First-principles data

We ran r2SCAN+D3(BJ)-ATM+SOC on the In_{Sc}^× defect (site 2 of 2) in In3Sc4Mg (Pmma) (relative to the pure elements, supercell of 32 atoms) (remark: doubtful: it includes the strain energy of another functional's geometry) and found that its formation energy is 0.66 eV.

When the Bi_{i}^× defect in ikunolite (Bi4S3) (R-3m) (28-atom simulation cell, Bi-rich chemical potentials) is calculated with HSE06+D3(BJ) (remark: doubtful: it includes the strain energy of another functional's geometry), the formation energy is 1.18 eV.

When the V_{C}^× defect (site 4 of 5) in NbSi4C5 (R3m) (relative to the pure elements, supercell of 40 atoms) is calculated with HSE06 (remark: doubtful: it includes the strain energy of another functional's geometry), the formation energy is 1.88 eV.

When the V_{La}^× defect (site 1 of 2) in Pd2La2PAsO2 (P4mm) (relative to the pure elements, supercell of 32 atoms) is calculated with HSE06 (remark: doubtful: it includes the strain energy of another functional's geometry), the formation energy is 7.21 eV.

We ran PBEsol on the V_{S}^× defect (next to 2 As) in a sheet of AsS2 (30-atom simulation cell, S-rich chemical potentials) and found that its formation energy is 1.02 eV.

When a neutral Au-on-Pt antisite in Pt2PdAu9 (P4/mmm) (24-atom cell, from the pure elements) is calculated with r2SCAN, the formation energy is -0.25 eV.

When the La_{Nb}^× defect in NbLa2O5 (I4/m) (relative to the pure elements, supercell of 32 atoms) is calculated with r2SCAN+D3(BJ), the formation energy is 0.51 eV.

When the V_{Ge}^× defect (site 1 of 2) in La8Ge5As (I-4) (relative to the pure elements, supercell of 28 atoms) is calculated with HSE06 (remark: doubtful: it includes the strain energy of another functional's geometry), the formation energy is 2.91 eV.

We ran r2SCAN on the Zr_{Mo}^× defect (site 1 of 3) in Mo3TiZr2N6 (P312) (relative to the pure elements, supercell of 36 atoms) and found that its formation energy is -2.19 eV.

When a neutral Mg vacancy (next to 4 Ag, 8 Mg and 2 Zn) in Mg5Ag2Zn (Pbam) (32-atom cell, from the pure elements) is calculated with HSE06 (remark: doubtful: it includes the strain energy of another functional's geometry), the formation energy is 0.26 eV.

We ran r2SCAN on a neutral In vacancy in RuIn2BiO8 (Cmmm) (24-atom cell, from the pure elements) (remark: doubtful: the reference from which the result counts may be unsound) and found that its formation energy is 7.39 eV.

When a neutral Te vacancy (site 4 of 4) in CdZn4SeTe4 (Cm) (30-atom cell, from the pure elements) is calculated with MS1 (remark: doubtful: it includes the strain energy of another functional's geometry), the formation energy is 3.08 eV.

We ran MS-B86bl on the B_{i}^× defect in V2HfP (Cmcm) (relative to the pure elements, supercell of 24 atoms) (remark: doubtful: it includes the strain energy of another functional's geometry) and found that its formation energy is -0.19 eV.

When the V_{Si}^× defect (site 2 of 7) in Si7C4Ge3 (P1) (relative to the pure elements, supercell of 28 atoms) is calculated with LDA (remark: doubtful: it includes the strain energy of another functional's geometry), the formation energy is 1.46 eV.

We ran optB88-vdW on the V_{Mg}^× defect in Hf2MgC (P63/mmc) (relative to the pure elements, supercell of 32 atoms) (remark: doubtful: it includes the strain energy of another functional's geometry) and found that its formation energy is 1.86 eV.

When the V_{Pd}^× defect in Cu5Pd4 (Immm) (27-atom simulation cell, Cu-rich chemical potentials) is calculated with rev-vdW-DF2 (remark: doubtful: it includes the strain energy of another functional's geometry), the formation energy is 1.13 eV.

We ran optB86b-vdW on a neutral Se vacancy (site 5 of 5) in TiPt3S3Se5 (Cm) (24-atom cell, from the pure elements) (remark: doubtful: it includes the strain energy of another functional's geometry) and found that its formation energy is 1.71 eV.

We ran WC on the Zr_{Hf}^× defect in ZrHfCa2Sb4 (P2/m) (relative to the pure elements, supercell of 32 atoms) (remark: doubtful: it includes the strain energy of another functional's geometry) and found that its formation energy is -0.33 eV.

When a neutral C interstitial in Ba4CaSn3O12 (Im-3m) (40-atom cell, from the pure elements) is calculated with HSE06 (remark: doubtful: it includes the strain energy of another functional's geometry), the formation energy is -8.46 eV.

When a neutral B interstitial in Sr3Zn8Ga3 (C2/m) (28-atom cell, from the pure elements) is calculated with PBEsol, the formation energy is 0.58 eV.

We ran r2SCAN on the V_{Pd}^× defect (8-fold site) in Pd2Ti3Hf (P4mm) (relative to the pure elements, supercell of 24 atoms) and found that its formation energy is 2.55 eV.

We ran r2SCAN on the v_{V}^× defect (site 4 of 7) in WV15 (Cmmm) (32-atom simulation cell, W-rich chemical potentials) and found that its formation energy is 2.89 eV.

When the Li_{i}^× defect in AgCsPSe3 (P21/c) (relative to the pure elements, supercell of 24 atoms) is calculated with PBEsol, the formation energy is -0.24 eV.

When the B_{Fe}^× defect in FeB2O4 (C2/c) (relative to the pure elements, supercell of 28 atoms) is calculated with r2SCAN (remark: not the ground state; doubtful: two programs disagree under PBEsol), the formation energy is 3.29 eV.

When the V_{Nb}^× defect in Zn3CuNb2 (P63/mmc) (relative to the pure elements, supercell of 36 atoms) is calculated with PBEsol, the formation energy is 2.45 eV.

We ran MACE-MPA-0 (machine-learned potential) on the H_{i}^× defect in SnGe14Si (R3m) (relative to the pure elements, supercell of 48 atoms) and found that its formation energy is 0.99 eV.

We ran HSE06+D3(BJ) on a neutral Te-on-Pt antisite (site 5 of 5) in PtSeTe (P3m1) (45-atom cell, from the pure elements) (remark: doubtful: it includes the strain energy of another functional's geometry) and found that its formation energy is 1.57 eV.

We ran optPBE-vdW on the Te_{Se}^× defect (site 2 of 3) in Ga2In2Se3Te (Cm) (relative to the pure elements, supercell of 48 atoms) (remark: doubtful: it includes the strain energy of another functional's geometry) and found that its formation energy is 0.71 eV.

When the Se_{Ga}^× defect in a sheet of GaNi5Se2 (relative to the pure elements, supercell of 32 atoms) is calculated with PET-OMAD-S (machine-learned potential), the formation energy is 1.52 eV.

We ran SOGGA on the P_{As}^× defect in GaIn2P2As (Cm) (relative to the pure elements, supercell of 36 atoms) (remark: doubtful: it includes the strain energy of another functional's geometry) and found that its formation energy is -0.03 eV.

We ran PBEsol on the V_{Zr}^× defect (16-fold site) in ZnZr4O2 (P21/m) (relative to the pure elements, supercell of 28 atoms) and found that its formation energy is 2.31 eV.

When the V_{Te}^× defect (site 3 of 3) in Cd2MgTe3 (P21) (relative to the pure elements, supercell of 24 atoms) is calculated with MACE-MPA-0 (machine-learned potential), the formation energy is 2.86 eV.